First-principles data

Task: estimate the HSE06 result for an O vacancy near the interface of GeO2 on Ge(111) (0.6 Å into the amorphous GeO2 from interface 1, at a site bonded to 2 Ge) (remark: one site in one model; one charge is only metastable; not converged with the cell's size; this method missed its lab check).
Answer: transition level above valence band of Ge (+2/+1) -0.36 eV, transition level below conduction band of Ge (+2/+1) 1.02 eV, transition level above valence band of amorphous GeO2 (+2/+1) 2.96 eV, transition level below conduction band of amorphous GeO2 (+2/+1) 2.23 eV, transition level above valence band of Ge (+2/0) -0.82 eV and transition level below conduction band of Ge (+2/0) 1.49 eV

Q: What does r2SCAN give for interstitial H near the interface of SiO2 on Ge(001) (2.4 Å into the amorphous SiO2 from interface 2, bonded to 1 O at charge +1, bonded to 1 H at charge -1) (remark: one site in one model; one charge is only metastable; the defect moves or rebonds away from this site; its depth differs with its charge; the same calculation in HSE06 missed its lab check)?
A: The transition level above valence band of Ge (+1/0) is 1.14 eV.

Q: What does HISS give for oxygen vacancy near the HfO$_{2}$/Ge(001) interface (0.4 Å deep in a-HfO$_{2}$ from interface 1 (top (001) surface of Ge)) (remark: one site in one model; one charge is only metastable; includes a wider rearrangement of the stack; the carrier is trapped on other atoms nearby; the same calculation in HSE06 missed its lab check)?
A: The transition level above valence band of Ge (+1/0) is -0.26 eV.

Q: What does r2SCAN give for interstitial hydrogen near the Al$_{2}$O$_{3}$/Ge(001) heterointerface (depth 3.9 Å in Ge at interface 1 (top (001) Ge face against Al$_{2}$O$_{3}$), bonded to 2 Ge in charge state +1 and to 1 Ge in charge state -1) (remark: one site in one model; the same calculation in HSE06 missed its lab check)?
A: The transition level above valence band of Ge (+1/-1) is 0.14 eV.